First-principles data

Crystal, Case, Theory, Remark, Shortest bond length Sb-I [Å], Longest bond length Sb-I [Å], Bond length Sb-O (to the surface) [Å], Height above the adsorbate-free surface's top heavy atom [Å]
"silanol-terminated SiO2 (α-cristobalite, (101) face) with 4.9 single ≡Si–OH sites per nm²", "Sb atom (in I2Sb; bonded to 2 I, and to O of the surface) of the adsorbed product of the step O-H* + SbI3 → O-SbI2* + HI, 0.61 nm⁻² coverage", r²SCAN+rVV10, the product may have lower forms, 2.74, 2.81, 1.94, 1.2